First-principles data

| Crystal | Symmetry | Case | Method | Remark | Result | measured |
|---|---|---|---|---|---|---|
| MnSrSbO6 | P312, trigonal | - | r²SCAN | - | cell volume per atom 13.6 Å³/atom | - |
| SnHfGeO6 | Pna21, orthorhombic | - | r²SCAN | - | enthalpy of formation -2.46 eV per atom | - |
| GaYBa2O5 | P21/c, monoclinic | - | r²SCAN | - | magnetization M 0.00 μB per atom | - |
| InWO4 | C2/m | (31-1) surface | r²SCAN+U | perhaps lowered by a distortion | γ_surf 0.85 J/m² | - |
| K2Si2O5 | Pbcn | - | HSE | - | calculated direct band gap 5.97 eV; theoretical density 2.38 g/cc; decomposition energy (negative if stable) 24 meV/atom | K2Si2O5 (amorphous): density 2.468 g/cm³ |
| CaGeBi | Cmcm | - | r²SCAN | - | Vzz(Bi) -66.58 10²¹ V/m²; Bi quadrupolar asymmetry parameter ηQ 0.13; highest Bi-209 NQR transition frequency 113.1 MHz | - |
| rutile NbO2 | P42/mnm | double counting: following, bands: r2scan, kelvin: 600 | r²SCAN+DMFT at 600 K | with mostly assumed scattering | paramagnetic DMFT electronic thermal conductivity at 600 K 34.7 W m-1 K-1 | - |
| Bi2Ti2O7 (bismuth pyrotitanate) | Cc, monoclinic | - | r²SCANh | - | calculated Eg 3.70 eV | Bi2Ti2O7 (pyrochlore, Fd-3m): band gap 2.8 eV (approximate) |
| PtSeS | P3m1 | temperature: 600, bands: hse06, doping: 20 | Boltzmann transport at a constant relaxation time (r²SCAN's bands fitted to HSE06's, with spin-orbit coupling) | - | Seebeck coefficient at 600 K and an electron concentration of 10²⁰ cm⁻³ in the constant relaxation time approximation -280 uV/K; transport effective mass of electrons for n = 10²⁰ cm⁻³ at 600 K 0.40 mₑ; Fermi surface complexity factor at 600 K for an electron concentration of 10²⁰ cm⁻³ 11.2; n-type PF_max (600 K, τ = 10 fs) 118.7 μW/(cm K²); peak thermoelectric power factor (PF) for electrons along the most favorable axis at 600 K with a constant relaxation time of 10 fs 121.0 μW/(cm K²); ratio of the maximum n-type power factor along the best axis to the worst-axis power factor at the same carrier concentration and 600 K 1.1 | - |
| Zn3CdSb8 | P21, monoclinic | - | r²SCAN+rVV10 | - | theoretical density 5.59 g/cc; decomposition energy (negative if stable) 22 meV/atom; crystal binding energy relative to isolated atoms 2.43 eV per atom | - |
| ScIn4S7 | C2/m | start: PBEsol | G0W0 from PBEsol | - | electron lifetime at 2 eV (G0W0 on PBEsol) 2.0 fs; electron λ_inel (2 eV, G₀W₀ on PBEsol) 0.4 nm; hole lifetime at 2 eV (G0W0 on PBEsol) 7.4 fs; PBEsol+G₀W₀ inelastic mean free path (IMFP) of 2 eV holes 1.6 nm; electron λ_inel (5 eV, G₀W₀ on PBEsol) 0.6 nm | - |
| Tl2La | P63/mmc, hexagonal | - | GGA-PBEsol | - | enthalpy of formation -0.38 eV per atom | - |